Calculations on a Mg atom (bonded to 2 C, and to 3 O of the surface) of intact adsorbed Mg(EtCp)2 on hydroxyl-terminated α-Al2O3(0001) at a bridging OH coverage of 15.3 nm⁻² (adsorbate coverage of 0.73 per nm²) with PBEsol ΔSCF on r²SCAN+rVV10 geometries (remark: its lab check passed, but had no case like this; partly dissociated, with a bond stretched by over 18%; its calibration, in a metal, may not carry over) yield a core-level Mg 2p3/2 binding energy (from the vacuum level of the adsorbate-free surface, calibrated to one measured line) of 53.62 eV.
With HSE06 ΔSCF on r²SCAN+rVV10 geometries, we obtain for a Mg atom (bonded to 6 C, and to O of the surface) of intact adsorbed MgCp2 on dehydrated a-SiO2 surface carrying free OH groups (1.4 per nm²) alongside strained, exposed Si atoms (adsorbate coverage of 0.69 per nm²) (remark: its lab check passed, but had no case like this; one small patch, and a learned potential made the glass; the surface is metastable, as it has a lower form; partly dissociated, with a bond stretched by over 18%; its calibration, in a metal, may not carry over; at best metastable, as a reacted form is lower) a core-level Mg 2p3/2 binding energy (from the vacuum level of the adsorbate-free surface, calibrated to one measured line) of 57.37 eV.